Q: What does PBEsol on HSE06 geometries give for a pair made of a substitutional gold atom and a substitutional nitrogen atom (AuSi–NSi) in Si (charge +1, spin 1/2, about C1 symmetry, nucleus: Si with 4 Si at 2.32 to 2.36 Å, 6.09 Å from the atom with the most spin) (remark: the isotropic part lacks core polarization)?
A: The isotropic hyperfine interaction with the ²⁹Si nucleus is -10.5 MHz and the b(²⁹Si) (A∥ = a + 2b) is -4.41 MHz.